Calculations on the (11-20) surface of NbMoRuC (space group P-6m2) (6.0 Å film) with r2SCAN meta-GGA yield a mean distance to the nearest neighbour of 2.182 Å, a distance between the film's outermost nuclei of 4.888 Å and a shortest distance between two atoms of 2.033 Å. Calculations on the (100) facet of Rb$_2$VCl$_4$Br$_2$ (space group I4/mmm, no. 139) (film 10.6 angstroms in thickness) with r2SCAN meta-GGA yield a mean distance to the nearest neighbour of 2.603 Å, a distance between the film's outermost nuclei of 10.45 Å and a shortest distance between two atoms of 2.268 Å. Calculations on the (110) facet of ReGaSi (space group P4/nmm, no. 129) (film 9.0 angstroms in thickness) with r2SCAN meta-GGA yield a mean distance to the nearest neighbour of 2.521 Å, a distance between the film's outermost nuclei of 7.075 Å and a shortest distance between two atoms of 2.440 Å. Calculations on a (001) film of Ti2Co (about 10 Å thick ({100} on the underlying cubic axes), with Nb for the outermost Ti) with DFT (PBEsol) yield a mean distance to the nearest neighbour of 2.573 Å, a height between the outermost atoms of 7.857 Å and a distance from a replaced site to the nearest atom of the rest of the film of 2.603 Å.